DFT results

Crystal & Space group & Theory & Density [g/cm³] & Cohesive energy [eV/atom] & States at Fermi level [per eV per atom] \\
\hline
YZr$_{2}$Nb$_{2}$Fe$_{8}$ & #191 & r2SCAN & 7.48 & 5.08 & 0.72 \\